First-principles data

crystal & case & theory & remark & vertical level above valence band of amorphous InGaZnO4 (charge +1 to +2) [eV] & relaxation energy after the vertical transition (charge +1 to +2) [eV] & mass-weighted displacement ΔQ between the charge states (+2/+1) [amu^½ Å] \\
\hline
N_O near the a-Al$_2$O$_3$/a-InGaZnO$_4$ interface & distance to interface 2 = 5.2 Å, in a-Al$_2$O$_3$, Al coordination number 3 & HSE06 & one site in one model; a metastable level; includes a wider rearrangement of the stack; not converged with the cell's size; this method missed its lab check; includes rebonding & 0.08 & 2.10 & 6.9 \\